formula; space group; functional; mean imaginary part of the interband dielectric function from 800 to 2500 nm
Ba2Al7Si; P-4m2; r2SCAN meta-GGA; 26